First-principles data

Crystal & Symmetry & System & Theory & Density of states within about 0.2 eV of the Fermi energy [states/eV per atom] \\
\hline
β-zirconium monosilicide(010) & Cmcm, #63 & film thickness 14.8 Å & DFT (LDA) & 0.707 \\